formula; space group; system; functional; remark; result
ferroelectric LiNbO3; R3c; Hf on Li's site; r2SCAN meta-GGA; -; "nearest-neighbour Hf–O distance, charge state +3 2.02 angstrom; Hf off-site displacement, q = +3 0.05 angstrom"
B-tantalum pentoxide; -; Hf(Ta) center; DD-RSH-CAM; -; "nearest-neighbour Hf–O distance, charge state +1 1.94 angstrom; Hf off-site displacement, q = +1 0.25 angstrom; nearest-neighbour Hf–O distance, charge state 0 1.98 angstrom; Hf off-site displacement, q = 0 0.19 angstrom; nearest-neighbour Hf–O distance, charge state -1 1.94 angstrom; Hf off-site displacement, q = -1 0.03 angstrom"
ferroelectric lithium tantalate; R3c; Hf(Li) center; r2SCAN meta-GGA; -; "nearest-neighbour Hf–O distance, charge state +3 2.02 angstrom; Hf off-site displacement, q = +3 0.02 angstrom"
cubic Sc2O3; Ia-3; Hf on Sc's site, on the 24d site with 6 O neighbours at a mean 2.12 Å; DD-RSH-CAM; this charge state isn't settled; "nearest-neighbour Hf–O distance, charge state +1 2.06 angstrom; Hf off-site displacement, q = +1 0.01 angstrom; nearest-neighbour Hf–O distance, charge state -1 2.06 angstrom; Hf off-site displacement, q = -1 0.26 angstrom"
cubic indium oxide; -; Hf(In) center, on the 24d site with 6 O neighbours at a mean 2.19 Å; r2SCAN meta-GGA; -; "nearest-neighbour Hf–O distance, charge state +1 2.06 angstrom; Hf off-site displacement, q = +1 0.01 angstrom"
PZT 50/50; R3m; Hf(Ti) center; HSE06 hybrid DFT; -; "nearest-neighbour Hf–O distance, charge state 0 2.03 angstrom; Hf off-site displacement, q = 0 0.07 angstrom"
ZrO2; Pca21; Hf on Zr's site; HSE06 hybrid DFT; -; "nearest-neighbour Hf–O distance, charge state +2 2.00 angstrom; Hf off-site displacement, q = +2 0.30 angstrom; nearest-neighbour Hf–O distance, charge state 0 2.05 angstrom; Hf off-site displacement, q = 0 0.01 angstrom"
MgZnO2; Pmc21; Hf on Zn's site, an ordered alloy; HSE06 hybrid DFT; this charge state isn't settled; "nearest-neighbour Hf–O distance, charge state +2 1.96 angstrom; Hf off-site displacement, q = +2 0.11 angstrom"
α-Al2O3; R-3c; Hf on Al's site; r2SCAN meta-GGA; -; "nearest-neighbour Hf–O distance, charge state 0 2.01 angstrom; Hf off-site displacement, q = 0 0.18 angstrom; nearest-neighbour Hf–O distance, charge state -1 2.01 angstrom; Hf off-site displacement, q = -1 0.28 angstrom; nearest-neighbour Hf–O distance, charge state -2 2.02 angstrom; Hf off-site displacement, q = -2 0.29 angstrom"
Aurivillius-phase SrBi2Ta2O9; Cmc21; Hf on Bi's site; HSE06 hybrid DFT; -; "nearest-neighbour Hf–O distance, charge state +1 1.95 angstrom; Hf off-site displacement, q = +1 0.29 angstrom"
magnesium oxide; -; Hf(Mg) center; DD-RSH-CAM; -; "nearest-neighbour Hf–O distance, charge state +2 2.07 angstrom; Hf off-site displacement, q = +2 0.00 angstrom; nearest-neighbour Hf–O distance, charge state +1 2.09 angstrom; Hf off-site displacement, q = +1 0.00 angstrom; nearest-neighbour Hf–O distance, charge state 0 2.20 angstrom; Hf off-site displacement, q = 0 0.00 angstrom"
rutile tin dioxide; -; Hf(Sn) center; r2SCAN meta-GGA; this charge state isn't settled; "nearest-neighbour Hf–O distance, charge state +1 1.98 angstrom; Hf off-site displacement, q = +1 0.17 angstrom"
magnesium aluminate spinel; -; Hf(Mg) center; r2SCAN meta-GGA; -; "nearest-neighbour Hf–O distance, charge state +1 1.93 angstrom; Hf off-site displacement, q = +1 0.25 angstrom; nearest-neighbour Hf–O distance, charge state 0 1.93 angstrom; Hf off-site displacement, q = 0 0.32 angstrom"